{"compound": "KLi2P", "space_group": "Fm-3m", "method": "PET-OMat-S+D3(BJ) (machine-learned potential)", "bulk modulus [GPa]": 37}
{"compound": "Cu1 La1 P2", "space_group": "I-4m2", "method": "PBEsol", "bulk modulus [GPa]": 101}
{"compound": "H6 Na1 Os1 Y1", "space_group": "F-43m", "method": "PBEsol", "bulk modulus [GPa]": 73}
{"compound": "Ti2Ru2CN", "space_group": "Imm2", "method": "PET-OMAD-S (machine-learned potential)", "bulk modulus [GPa]": 196}
{"compound": "Zr2AuCu", "space_group": "Cmmm", "method": "PET-OMat-S (machine-learned potential)", "bulk modulus [GPa]": 117}
{"compound": "F1 Sc1 Se1", "space_group": "Cmcm", "method": "r2SCAN", "bulk modulus [GPa]": 69}
{"compound": "Cu1 P2 Sn1", "space_group": "I-42d", "method": "PET-MAD-S 1.6 (machine-learned potential)", "bulk modulus [GPa]": 76}
{"compound": "Mo1 N1 Ti1", "space_group": "P4/nmm", "method": "PET-MAD-S 1.6 (machine-learned potential)", "bulk modulus [GPa]": 238}
{"compound": "Hf2 P1 Se2", "space_group": "R-3m", "method": "rVV10", "bulk modulus [GPa]": 51}
{"compound": "Hf1 Sb1 Zn1", "space_group": "P4/nmm", "method": "HSE06", "bulk modulus [GPa]": 86}
{"compound": "Al3 Sc1 Zn2", "space_group": "P6/mmm", "method": "PBEsol", "bulk modulus [GPa]": 83}
{"compound": "Hf2ZrVN4", "space_group": "Pmm2", "method": "PBEsol", "bulk modulus [GPa]": 276}
{"compound": "Co1 Ge3 Pt2 Ti3", "space_group": "R32", "method": "PBEsol", "bulk modulus [GPa]": 186}
{"compound": "Ge1 Hg1 Na2 S1 Se2 Te1", "space_group": "P1", "method": "PET-OMAD-S (machine-learned potential)", "bulk modulus [GPa]": 26}
{"compound": "Sn3S4Se2", "space_group": "C2/m", "method": "rVV10", "bulk modulus [GPa]": 35}
{"compound": "Al1 In4 N5", "space_group": "R3m", "method": "PBEsol", "bulk modulus [GPa]": 145}